DFT results

Co2ZrSi2 (I4/mmm), Ga substituting for Zr, 1 in 5 by AM05 (remark: doubtful: it includes the strain energy of another functional's geometry) -> substitution energy E_sub 4.29 eV
Sc3Cu (Pnma), Zn substituting for Cu, 1 in 8 by r²SCAN+rVV10 -> substitution energy E_sub -0.13 eV
Pt5Zr3 (P4/mmm), Na(Zr) center (14-fold site), substitution level 1/12 by DFT (r2SCAN) (remark: doubtful) -> substitution energy E_sub 2.89 eV
Ge8SiC (Imm2), Al substituting for Si, 1 in 5 by DFT-PBEsol -> substitution energy E_sub 0.33 eV
NiPtSi (P4/nmm), In(Si) center, substitution level 1/8 by MACE-MPA-0 (machine-learned potential) -> substitution energy E_sub 1.74 eV
Ru6CaP4 (P-6m2), O(P) center (9-fold site), substitution level 1/12 by DFT (r2SCAN) -> substitution energy E_sub 4.21 eV
CdMgSe2 (P-4m2), Bi(Se) center, substitution level 1/16 by MACE-MPA-0 (machine-learned potential) -> substitution energy E_sub 2.54 eV
AlGa7N6P2 (P3m1), Sn(P) center (next to 1 Al and 3 Ga), substitution level 1/8 by r²SCAN+SOC (remark: doubtful: it includes the strain energy of another functional's geometry) -> substitution energy E_sub 2.81 eV